With r²SCAN, we obtain for Rh₂Mg₂Y (No. 127) a colour CIELAB (L*) of 78, a colour CIELAB (a*) of 1, a colour CIELAB (b*) of -2 and a colour CIELAB (C*) of 2.
With r²SCAN, we obtain for the 119Sn Mössbauer spectrum of YCoSn2 (Cmcm) an isomer shift against CaSnO3 or SnO2 (Sn) of 1.82 mm/s, a quadrupole splitting (Sn) of -1.29 mm/s and a field gradient Vzz (Sn) of 15.1 ×10²¹ V/m².
With r2SCAN+rVV10, we obtain for InGdTe₂ (No. 166) an energy above hull of 20 meV/atom, a cohesive energy of 4.11 eV/atom, a density of 6.49 g/cm³ and a formation energy with spin-orbit coupling of -1.110 eV/atom.
With r2SCAN+rVV10, we obtain for AgTeBr (P21/m) a mean electron mass of 0.24 electron masses.